{"formula": "Ag2BiCa4S8Sb", "sg": "C2/m", "xc": "PBE0", "theoretical electronic band gap [eV]": 2.54}
{"formula": "AgScTe2", "sg": "P-3m1", "xc": "r2SCAN", "bulk modulus [GPa]": 56}